First-principles data

orthorhombic Ta5VN10 in Amm2
functional: MACE-MPA-0 (machine-learned potential)
elastic Debye temperature: 455.0 K